Computed values

crystal & system & method & remark & result \\
\hline
a free-standing (100) film of 6 cation layers cut from polar orthorhombic (Pca21) Hf0.5Zr0.5O2 & polar axis c, Hf and Zr in alternate planes, with 1 NH3 taken up on each face per 26 Å² cell & HSE06 on r2SCAN+rVV10 geometries & not checked against measurements; sensitive to the arrangement of H; the k-mesh can miss a band edge & electron affinity E$_{vac}$ − E$_{C}$ (bulk E$_{C}$, surface with positive bound polarization charge) 1.70 eV; electron affinity of the P− face measured from the bulk E$_{C}$ 1.94 eV \\
free-standing (001)-cut membrane of rutile-structured SnO$_{2}$ (P42/mnm) comprising 7 cationic layers & nothing adsorbed on either face & HSE06 on r2SCAN+rVV10 geometries & not checked against measurements; the k-mesh can miss a band edge & bulk-referenced electron affinity (average of the two surfaces) 4.56 eV \\
a free-standing (11-20) film of 6 cation layers cut from α (corundum, R-3c) Al2O3 & indexed on a 4.8 × 4.8 × 13.0 Å cell, with 1 × (O replaced by 2 F) on each face per 36 Å² cell & one-shot HSE06 on r2SCAN+rVV10 orbitals and geometries & not checked against measurements; the k-mesh can miss a band edge & bulk-referenced electron affinity (average of the two surfaces) 1.28 eV \\
a free-standing (101) film of 8 cation layers cut from polar orthorhombic (Pca21) ZrO2 & polar axis c, with 2 × (OH⁻ added on the positive face and H⁺ added on the negative face) per 37 Å² cell & r2SCAN+rVV10 & not checked against measurements; it may have no barrier to the lower form; sensitive to the arrangement of H; only metastable; the k-mesh can miss a band edge & electron affinity E$_{vac}$ − E$_{C}$ (bulk E$_{C}$, surface with positive bound polarization charge) 1.30 eV; electron affinity of the P− face measured from the bulk E$_{C}$ 1.05 eV \\
slab model of the monoclinic HfO$_{2}$ (100) surface (P21/c, free-standing, 6 cation layers) & 1 × (O → 2 Cl) per face per cell, cell area 27 Å² & r2SCAN+rVV10 & not checked against measurements; the k-mesh can miss a band edge & bulk-referenced electron affinity (average of the two surfaces) 4.06 eV \\
a free-standing (11-20) film of 8 cation layers cut from wurtzite (P63mc) GaN & bare & one-shot HSE06 on r2SCAN+rVV10 orbitals and geometries & not checked against measurements; the k-mesh can miss a band edge & bulk-referenced electron affinity (average of the two surfaces) 3.50 eV \\
a free-standing (101) film of 4 cation layers cut from anatase (I41/amd) TiO2 & at -2% biaxial strain, bare & HSE06 on r2SCAN+rVV10 geometries & not checked against measurements; the k-mesh can miss a band edge & bulk-referenced electron affinity (average of the two surfaces) 4.70 eV \\
free-standing (001)-cut membrane of rutile-structured GeO$_{2}$ (P42/mnm) comprising 10 cationic layers & nothing adsorbed on either face & r2SCAN+rVV10 & not checked against measurements; the k-mesh can miss a band edge & bulk-referenced electron affinity (average of the two surfaces) 4.66 eV \\